{"compound": "BiHgO2Cl", "space_group": "Cmcm", "method": "hybrid DFT (HSE06)", "computed minimum direct band gap [eV]": 1.74}
{"compound": "CeLi2N2", "space_group": "No. 164", "method": "hybrid DFT (HSE06)", "computed minimum direct band gap [eV]": 2.80}
{"compound": "Ca3Pb2Bi2O12", "space_group": "R-3", "method": "r²SCAN+rVV10", "average volume per atom [Å³/atom]": 14.2}
{"compound": "L1_2-type compound Rh3Sc at a richness in scandium of 0.2", "method": "VASP (PBEsol)", "relative surface area of {100} faces [%]": 17.3, "exposure percentage of the dominant crystal planes [%]": 50.9, "mean work function ⟨φ⟩ [eV]": 4.08, "averaged surface stress [N/m]": 1.75}
{"compound": "AsPSe3", "space_group": "No. 14", "method": "r²SCAN+rVV10", "net magnetization [Bohr magnetons per atom]": 0.00}
{"compound": "(100) IrLaSi surface", "space_group": "No. 198", "method": "DFT (r2SCAN)", "E_vac − E_F [eV]": 3.38}
{"compound": "(110) GaAcSi surface", "space_group": "No. 109", "method": "DFT (r2SCAN)", "specific surface energy [J/m2]": 0.94}
{"compound": "TlBiF8", "space_group": "Cmmm", "method": "optB86b-vdW", "net magnetization [Bohr magnetons per atom]": 0.00}
{"compound": "InBaCsTe3", "space_group": "No. 63", "method": "hybrid DFT (HSE06)", "computed minimum direct band gap [eV]": 1.49}
{"compound": "diamond (C), doped with 10^20.35 cm⁻³ B and 10^15.4 cm⁻³ N, grown at 1700 °C with 10^−1 bar of hydrogen, annealed at 700 °C", "method": "Our DFT code (r²SCAN)", "remark": "hydrogen from H2 or its compound with the anion, whichever gives it the lower chemical potential", "log10 of the hole concentration in cm⁻³": 20.35, "log10 of the compensating charge density in cm⁻³": 12.08, "supersaturation expressed as a chemical potential difference [eV]": 0.0559}
{"compound": "SrBaSb", "space_group": "No. 139", "method": "r²SCAN+rVV10", "average volume per atom [Å³/atom]": 40.2}
{"compound": "CaHBr", "space_group": "P4/nmm", "method": "hybrid DFT (HSE06)", "computed minimum direct band gap [eV]": 5.20}
{"compound": "CoSrN", "space_group": "No. 63", "method": "r²SCAN+rVV10", "ΔE_f [eV/atom]": -0.60}
{"compound": "Ni(pyrazine)2SnF6", "method": "r²SCAN-D4", "CO2 binding energy (BE) [kJ/mol]": 66.4, "C2H2 binding energy (BE) [kJ/mol]": 60.0, "E_b(Xe) [kJ/mol]": 31.1}
{"compound": "solid solution of 40 mol% WS2 in WSe2, Nb-doped at a level of 10^19.5 cm⁻³, after growth at 700 °C with anion share 0.8", "method": "HSE06 defect energies with mass action", "log10 of the hole concentration in cm⁻³": 18.53, "supersaturation expressed as a chemical potential difference [eV]": -0.488}
{"compound": "CuGaSe2:Na (27% CuGaS2, [Na] = 10^18 cm⁻³, growth temperature 950 °C, anion share 1, Cu share 0.9)", "method": "HSE (33% exact exchange) defect energies with mass action", "log10 of the compensating charge density in cm⁻³": 17.39, "supersaturation expressed as a chemical potential difference [eV]": -0.0906}